| Formula | Symmetry | Method | Result | experiment |
|---|---|---|---|---|
| tetragonal intermetallic La<sub>6</sub>CoNiSn<sub>2</sub> | I4/mmm | r2SCAN | minimum La–Co interatomic distance 2.52 Å; minimum La–Ni interatomic distance 2.52 Å; minimum La–Sn interatomic distance 3.76 Å | - |
| monoclinic RbS<sub>2</sub>IO<sub>8</sub> | C2/m | HSE06 | theoretical lowest direct bandgap 4.19 eV; theoretical band gap with SOC 4.11 eV; theoretical minimum vertical band gap in the presence of SOC 4.20 eV | - |
| Zr6SnTe | Pm-3 | r2SCAN | absorptive part of the interband relative permittivity at 3 eV 14; absorptive part of the interband relative permittivity at 5 eV 8.2 | - |
| rhombohedral trimagnesium dibismuthide (Mg<sub>3</sub>Bi<sub>2</sub>) | R-3c | HSE06 | theoretical band gap with SOC 0.00 eV | Mg3Bi2 (amorphous): band gap 0.15 eV (film) |
| WMo9 | P4/mmm | r2SCAN | density of states at the Fermi energy 0.54 per eV per atom | - |
| triclinic Ca<sub>2</sub>AgCuF<sub>8</sub> (calcium silver copper fluoride) | P-1 | r2SCAN | net magnetic moment μ 0.00 μB per atom | - |
| tetragonal Mn<sub>4</sub>OF<sub>6</sub> | P4<sub>2</sub>/nmc | r²SCAN+U | ⟨μ<sub>spin</sub>(Mn)⟩ including induced moments 5 Bohr magnetons | - |
| orthorhombic Sc<sub>2</sub>Co<sub>3</sub>Si<sub>4</sub> (scandium cobalt silicide) | Cmce | r2SCAN | scandium 3d occupation number per atom 2.0; centroid of the occupied Sc 3d PDOS (E<sub>F</sub> = 0) -2.40 eV; cobalt 3d occupation number per atom 8.0; centroid of the occupied Co 3d PDOS (E<sub>F</sub> = 0) -1.95 eV; silicon 3p occupation number per atom 3.0; centroid of the occupied Si 3p PDOS (E<sub>F</sub> = 0) -3.98 eV | - |
| monoclinic HgAg<sub>2</sub>Br<sub>3</sub>Cl | Cm | r²SCAN+rVV10 | VB1–VB2 splitting 0.06 eV | - |
| orthorhombic LuPt<sub>2</sub>Si (lutetium platinum silicide) | Pnma | r2SCAN | K<sub>0</sub> 170 GPa | - |
| monoclinic CrCs<sub>2</sub>Cl<sub>4</sub>F<sub>2</sub> | C2/m | r²SCAN+U+rVV10 | cesium 5p occupation number per atom 6.0; occupied Cs 5p band centre relative to the VBM -5.98 eV; chromium 3d occupation number per atom 4.0; occupied Cr 3d band centre relative to the VBM -2.90 eV; chlorine 3p occupation number per atom 5.5; occupied Cl 3p band centre relative to the VBM -1.32 eV | - |
| monoclinic Li<sub>4</sub>FeAlO<sub>6</sub> (lithium iron aluminum oxide) | C2 | r²SCAN+U | enthalpy of formation -2.24 eV per atom | - |